First-principles data

[r2SCAN+rVV10] film of Ti2InN (0001) on Bi2Se3 (0001), fit 2 (remark: this method failed a lab check: work of separation): work of separation = 2.89 J m-2
[r2SCAN+rVV10 with HSE06 band edges] Pmmn RuB2(110) on Fm-3m LiH(100) (remark: this method failed a lab check: a barrier's change between two metals on one substrate): ΦBn = 2.00 eV, ΦBp = 1.97 eV
[r2SCAN+rVV10 with HSE06 band edges] Fm-3m MgS(100) on Pa-3 RuS2(100): barrier height for holes going from MgS to RuS2 = -0.665 eV, barrier height for electrons going from RuS2 to MgS = 1.42 eV
[r2SCAN+rVV10] film of Au (100) on Zn2SnO4 (010) [spinel (110)]: shortest nearest-neighbour distance across the interface = 2.17 Å, interface dipole (ID) = -0.0212 eV